Simulation summary

HSE06 hybrid DFT gives the Mg_Ga–Ca_Ga center in wurtzite GaN [P63mc] (charge 0, spin 1, about C1 symmetry, nucleus: Ga with 4 N at 1.92 to 1.96 Å, 4.02 Å from the atom with the most spin) (remark: the isotropic part lacks core polarization) a ⁶⁹Ga isotropic hyperfine coupling of -50.2 MHz and an anisotropic part (A∥ − a_iso)/2 of the ⁶⁹Ga hyperfine interaction of 0.85 MHz.
HSE06 hybrid DFT gives Rh_Al in alpha-Al2O3 [R-3c] (charge -2, spin 1, about C3 symmetry, nucleus: O with 3 Al at 1.78 to 1.91 Å and 1 Rh at 2.27 Å, 2.27 Å from the atom with the most spin, mean of 3 alike) a ¹⁷O isotropic hyperfine coupling constant of -31.7 MHz, an axial component of the ¹⁷O hyperfine tensor, (A∥ − A_iso)/2 of -5.52 MHz, a nuclear quadrupole coupling constant of ¹⁷O of 2.48 MHz, an asymmetry parameter η of 0.65, a Voronoi spin population of the atom of 0.064 electrons and a local s-channel spin population (PAW-sphere projection) of 0.007 electrons.
r2SCAN meta-GGA gives N on Si's site with added H near the interface of SiO2 on Si(001) (model 2) (0.8 Å into the amorphous SiO2 from interface 1) (remark: one site in one model; includes a wider rearrangement of the stack; its rebonding leaves an atom further out short of a bond; its depth differs with its charge; not checked against measurements) a BE w.r.t. interstitial H at 7.0 Å into Si (BE > 0 if bound, E_F = E_VBM of Si) of 2.20 eV and a BE vs. interstitial H at depth 7.0 Å in Si (E_F at Si midgap, positive = bound) of 2.96 eV.
r2SCAN molecular dynamics gives a PKA on the B sublattice of BN (hexagonal BN structure, atom with 3 N neighbours, 192 atoms at 0 K, lattice from r2SCAN+rVV10, recoil direction [-1 0.31 0.69 0.57] (47° from a bond), passing 0.8 Å from the N atom 4.0 Å along the path, one run with a 42.8 eV recoil) a PKA kinetic energy at t = 257.78 fs of 0.33 eV.